formula, space group, system, theory, result
ClEuF, P4/nmm, "+2% uniaxial strain along [001], other dimensions held", TASK, largest spin moment on one atom 6.621 μB
silver aluminum selenide AgAlSe₂, P4₂/m, -, LAK, formation energy -0.68 eV/atom
Co3Pt, I4/mmm, -, optB86b-vdW, density of states within about 0.2 eV of the Fermi level 1.163 states/eV per atom; spin polarisation near the Fermi level -66.02 %; largest spin moment on one atom 1.714 μB
scandium indium gallium nitride Sc₂In₂GaN₅, R3̄m, -, PET-OMat-S (machine-learned potential), volume 11.8 Å³/atom